First-principles data

We ran PBEsol on SiC (#216) (compressed along the [111] axis, cell otherwise free to relax) (remark: not checked against measurements) and found that its ideal strength in compression (first peak of true stress vs. strain) is 114.5 GPa and its nominal compressive strain at the stress maximum is 24 %.